Simulation summary

* ordered CuIn0.5Al1.5 (Fmm2), (1 1 0)-oriented surface, 8.6-Å-thick slab: rVV10 work function Φ 4.3 eV
* SnSi5C3Ge3 (Cm): rSCAN (remark: doubtful: it includes the strain energy of another functional's geometry) enthalpy of formation 0.3 eV atom⁻¹
* rutile germanium oxide (P42/mnm), (1 0 0)-oriented surface, 8.8-Å-thick slab: HSE06@PBE ionization potential (IP) 9.9 eV
* Cu2RhZr3 (Cmmm), (1 0 0)-oriented surface, 9.1-Å-thick slab: PBE work function Φ 3.7 eV
* ordered Cd0.2Zn0.8Te (I-4m2): HSE06 calculated smallest direct gap 1.806 eV
* ReMoS3Se (P3m1): optB88-vdW (remark: doubtful: the cell's symmetry or starting geometry may have kept it from a lower structure) mean density of states in a window of roughly ±0.4 eV centred on E_F 0.393 states/eV per atom
* ScHf2N3 (Immm): PET-OMAD-S (machine-learned potential) Hill shear modulus 169.1 GPa, Hill-averaged Young's modulus 409.0 GPa, highest zone-center phonon frequency of the computed cell 557.0 1/cm, E_mix (ref. HfN and ScN, both Fm-3m) -70.04 meV/atom, polycrystalline Poisson's ratio ν (Hill average) 0.210, polycrystalline P-wave velocity 6.492 km/s
* Zn3Mg4O7 (C2/m): HSE03 calculated width of the largest electronic gap close to E_F 3.583 eV, calculated energy gap between occupied and unoccupied states 3.583 eV
* NiCoSi4 (R-3m), (11-20)-oriented surface, 7.5-Å-thick slab: PBEsol γ_surf 1.8 J/m2
* Hf5Sr (P2/m): PBEsol cell volume per atom 24 Å3/atom
* Bi2Pd3S2 (R-3m), neutral vacancy on the palladium sublattice (VPd), pure-element reservoirs, 28-atom supercell: PBEsol formation energy E_f 0.2 eV
* W4Ti (R-3m), (0001)-oriented surface, 9.2-Å-thick slab: PBE calculated E_gap 0.0 eV